Computed values

orthorhombic Mg2C3 (Pnnm, #58) (under an applied pressure of 6 GPa) was studied in HSE06, where its distance from carbon to the furthest atom in its first coordination sphere equals 1.314 Å and its volume strain εV equals -5.492 %. Within r2SCAN, monoclinic ScHf2VC4 (P2/m, #10) (-3% (010) biaxial strain) is found to have a distance from carbon to the furthest atom in its first coordination sphere of 2.303 Å and a perpendicular strain ε⊥ along the (010) normal of 1.625 %. triclinic C14H12Cl6Si2 (P-1, #2) (+1.5% (001) biaxial strain) was studied in HSE06+D3, where its distance from carbon to the furthest atom in its first coordination sphere equals 1.512 Å. Within HSE06+D3, triclinic CH3N3O2S (P-1, #2) (uniaxially strained by +2% along [001]) is found to have a distance from carbon to the furthest atom in its first coordination sphere of 1.090 Å and an average transverse strain of -1.056 %. triclinic C17H15NO4 (P1, #1) (+2% (001) biaxial strain) was studied in rVV10 (remark: doubtful: the result may have an error that comes from the set-up or the analysis), where its distance from carbon to the furthest atom in its first coordination sphere equals 1.519 Å. monoclinic C20H14S2 (P21/c, #14) (under an applied pressure of 2 GPa) was studied in HSE06+D3, where its distance from carbon to the furthest atom in its first coordination sphere equals 1.479 Å and its volume strain εV equals -11.54 %. Within r2SCAN, UVC2 (Pnma) (+0.75% uniaxial strain along [001]) is found to have a distance from carbon to the furthest atom in its first coordination sphere of 2.449 Å and an average transverse strain of -0.226 %. Within HSE06+D3, orthorhombic C6H3I3 (P212121, #19) is found to have a distance from carbon to the furthest atom in its first coordination sphere of 1.389 Å. monoclinic C4H5F2NO2 (P21/c, #14) (under an applied pressure of 1.5 GPa) was studied in r2SCAN+D3(BJ), where its distance from carbon to the furthest atom in its first coordination sphere equals 1.503 Å and its volume strain εV equals -7.446 %. monoclinic C5H8F4N2O (C2/c, #15) (under an applied pressure of 1 GPa) was studied in r2SCAN+D3(BJ), where its distance from carbon to the furthest atom in its first coordination sphere equals 1.542 Å and its volume strain εV equals -5.879 %. Within r2SCAN+D3(BJ), triclinic C18H12N6NiS4 (P-1, #2) (under an applied pressure of 2 GPa) is found to have a distance from carbon to the furthest atom in its first coordination sphere of 1.402 Å and a volume strain εV of -9.043 %.